DFT results

Formula	Symmetry	System	Functional	Remark	Result
α-alumina	R-3c	Ga-Hf pair (Ga$_\text{Al}$–Hf$_\text{Al}$), charge -1, atom: Ga with 3 O at 1.93 Å, part of the defect	r²SCAN	-	QTAIM atomic charge of Ga in the ground state 1.02 e
wurtzite gallium nitride	P6$_{3}$mc	As-Zn pair (As$_\text{N}$–Zn$_\text{Ga}$), in the q = -1 charge state	r²SCAN	-	mean Bader charge per atom for 2 Ga atoms lying 3.7 Å from the defect center 1.61 e; mean Bader charge per atom for 2 Ga atoms lying 3.9 Å from the defect center 1.61 e
Ga on Ta's site in amorphous Ta75Si25	-	mean over sites	r²SCAN	a learned potential made the glass	Bader charge of Ga -0.44 e; Bader volume of Ga 15.6 Å3; Ga magnetic moment 0 Bohr magnetons; minimum interatomic distance to Ga 2.50 angstrom
hydroxyl-terminated beta-Ga$_{2}$O$_{3}$ (010) surface carrying 5.8 OH/nm² at terminal sites and 5.8 OH/nm² at bridging sites	-	Ga atom (in CH3Ga; bonded to C, and to 4 O of the surface) of the adsorbed product of the step O-H* + O-GaMe2* → (O)2GaMe* + CH4 (earlier: GaMe3 binds at O-H and loses Me as CH4), adsorbed at a surface density of 0.73 × 10¹⁴ per cm²	r2SCAN on r2SCAN+rVV10 geometries	the product may have lower forms	atoms-in-molecules (AIM) charge on Ga in the ground state 1.73 e; final-state partial charge on Ga from Bader analysis, including the charge of the core hole 2.08 e; adsorbate's uptake of Bader electrons in response to core ionisation (overstates the charge transfer) 0.39
clean Cu(111) surface	-	Ga atom (bonded to 3 F, and to Cu of the surface) of intact adsorbed GaF3, adsorbed at a surface density of 1.14 × 10¹⁴ per cm²	r2SCAN on r2SCAN+rVV10 geometries	-	atoms-in-molecules (AIM) charge on Ga in the ground state 1.54 e; final-state partial charge on Ga from Bader analysis, including the charge of the core hole 1.62 e; adsorbate's uptake of Bader electrons in response to core ionisation (overstates the charge transfer) 0.88
hydroxylated wurtzite ZnO(0001), with 5.6 bridging OH per nm²	-	Ga atom (in Cl2Ga; bonded to 2 Cl, and to 2 O of the surface) of the adsorbed product of the step O-H* + GaCl3 → O-GaCl2* + HCl, coverage 0.92 per nm²	r2SCAN on r2SCAN+rVV10 geometries	the slab has an unscreened polarization field; the product may have lower forms	atoms-in-molecules (AIM) charge on Ga in the ground state 1.74 e; final-state partial charge on Ga from Bader analysis, including the charge of the core hole 2.06 e; adsorbate's uptake of Bader electrons in response to core ionisation (overstates the charge transfer) 0.38
Ni3Si	Pm-3m	Ga on Si's site	r²SCAN	-	Bader charge on Ga 0.47 e; local magnetic moment on Ga 0.02 Bohr magnetons; Ω$_{rel}$ 2.6 Å3; shortest Ga-Ni interatomic distance 2.48 angstrom
iridium oxide	P4$_{2}$/mnm	migration of the Ga interstitial	r²SCAN	-	Bader charge on Ga at the saddle point 1.88 e; local magnetic moment on Ga in the transition state 0 Bohr magnetons; V$_{rel}$ (saddle point) 13.1 Å3; minimum Ga-O distance at the transition state 1.84 angstrom
monoclinic ZrO2	P21/c	Al on Zr's site next to Ga on Zr's site, charge 0, atom: Ga with 5 O at 1.87 to 2.31 Å, part of the defect	r²SCAN	-	QTAIM atomic charge of Ga in the ground state 1.97 e
interstitial Ga in amorphous Zn$_{2}$SiO$_{4}$	-	net charge +1, mean of per-cell minimum-energy sites	r²SCAN	a learned potential made the glass	Bader charge of Ga 1.18 e; total magnetic moment 0.0 Bohr magnetons
4H-silicon carbide	-	Ga-for-Si substitution adjacent to a vanadium-for-Si substitution, 4H polytype, charge 0, on the Si site with 4 C at 1.89 to 1.90 Å and the Si site with 4 C at 1.88 to 1.89 Å, atom: Ga with 4 C at 1.98 to 2.05 Å, part of the defect	r²SCAN	-	QTAIM atomic charge of Ga in the ground state 1.25 e
cubic gallium phosphide	-	N-O pair (N$_\text{P}$–O$_\text{P}$), in the q = -1 charge state	r²SCAN	-	Q_Ga (Bader, single atom at r = 1.2 Å from the defect centre) 0.67 e; Q_Ga (Bader, single atom at r = 2.0 Å from the defect centre) 0.85 e; Q_Ga (Bader, single atom at r = 2.8 Å from the defect centre) 1.02 e; Q_Ga (Bader, single atom at r = 2.9 Å from the defect centre) 0.98 e; Q_Ga (Bader, single atom at r = 3.1 Å from the defect centre) 0.96 e; Q_P (Bader, single atom at r = 3.1 Å from the defect centre) -0.80 e
CuAu-I ordered InGaAs2	P-4m2	Be on Ga's site next to Si on In's site, In and Ga in alternate (001) planes (the real alloy is mostly random), charge 0	r²SCAN	-	Q_Ga (Bader, single atom at r = 6.2 Å from the defect centre) 0.68 e
amorphous Ni$_{55}$W$_{45}$ with one Ni atom replaced by Ga	-	site-averaged	r²SCAN	a learned potential made the glass	Bader charge of Ga 0.03 e; Bader volume of Ga 12.1 Å3; Ga magnetic moment 0 Bohr magnetons; minimum interatomic distance to Ga 2.34 angstrom
interstitial Ga in amorphous WO$_{3}$	-	charge state +3, averaged over cells	r²SCAN	a learned potential made the glass	Q$_{Bader}$(Ga) at the initial minimum of the migration path 2.05 e; net magnetic moment (spin) before the hop 0.0 Bohr magnetons; distance from Ga to its nearest atom at the start of migration 1.83 angstrom; network deformation energy of the glass in the initial configuration of the diffusion hop 4.08 eV
niobium carbide	Fm-3m	single additional Ga atom, C-site kick-out, with the displaced C kept in the cell	r²SCAN	-	Bader charge on Ga -0.41 e; local magnetic moment on Ga 0 Bohr magnetons; Ω$_{rel}$ 19.5 Å3; shortest Ga-C interatomic distance 1.94 angstrom; shortest Ga-Nb interatomic distance 2.44 angstrom